First-principles data

Within RPBE//rev-vdW-DF2, the splitting of surface-bound HCOOH into surface-bound HCOO and H on the rhodium (211) surface already carrying 1.7 cyclopentadienyl ligands per square nanometer (1.78 nm² cell) (remark: the search may have missed a lower arrangement of the layer; the clean surface's cell may differ in width) is found to have a change in apparent activation energy relative to the clean surface, both measured from the gas phase of -0.02 eV.